Calculations on ZnIn2Se4 (P-42m) with HSE06 hybrid DFT yield a calculated electronic band gap of 1.86 eV. Measurements on ZnIn2Se4 (phase not stated) find a band gap of 1.82 eV (one of three discrepant reported values). Calculations on CsAgMnTe2 (Cmme) with HSE06 hybrid DFT yield a calculated electronic band gap of 2.59 eV. Calculations on triclinic Ba(OH)I·4H2O (P-1) with HSE06 hybrid DFT yield a calculated electronic band gap of 4.82 eV. Calculations on cubic Ir7V (Fm-3m) with r2SCAN meta-GGA yield a calculated electronic band gap of 0.00 eV.